DFT results

B on Si's site near the interface of nitrided SiO2 on the polar faces of 4H-SiC, d = 3.7 Å into 4H-SiC, interface 1, 4H-SiC (0001) (Si face)/nitrided SiO$_2$
functional: r²SCAN
remark: one site in one model; the same calculation in HSE06 missed its lab check
transition level above valence band of 4H-SiC (0/-1): 0.70 eV

interstitial C near the interface of Al2O3 on 4H-SiC(0001), 0.5 Å into the amorphous Al2O3 from interface 2, the C face, (000-1), of 4H-SiC against Al2O3, bonded to 1 C + 3 Si at charge +2, bonded to 2 Al + 1 C + 1 Si at charge -4
functional: HSE06
remark: one site in one model; the glass itself may hold the carrier; includes a wider rearrangement of the stack; involves a charge that breaks a bond of the interface's own; not converged with the cell's size; this method missed its lab check
transition level above valence band of 4H-SiC (-2/-3): 2.87 eV
transition level below conduction band of 4H-SiC (-2/-3): 0.26 eV
transition level above valence band of amorphous Al2O3 (-2/-3): 5.28 eV
transition level below conduction band of amorphous Al2O3 (-2/-3): 0.16 eV